{"compound": "the intermediate in the aqueous cleavage of the Si-H bond of Si(GeH3)2F-H (a cluster model of SiGe) by HF", "system": "3 further explicit waters, etchant at 1 mol/L, associative path; at this point: adduct", "method": "ωB97M-V/SMD//B3LYP-D4", "WBI(Si–H_leaving)": 0.91, "IAO-derived charge of the silicon center [e]": 0.88, "IAO charge on the leaving H [e]": -0.17}
{"compound": "the second transition state in the aqueous cleavage of the Si-H bond of Si(SiH3)(CH3)(OH)-H (a cluster model of silicon with carbon) by OH⁻", "system": "3 further explicit waters, etchant at 1 mol/L, associative path; at this point: Si-H breaks and 2 H transfers", "method": "ωB97M-V/SMD//B3LYP-D4", "WBI(Si–H_leaving)": 0.18, "IAO-derived charge of the silicon center [e]": 1.34, "IAO charge on the leaving H [e]": -0.48}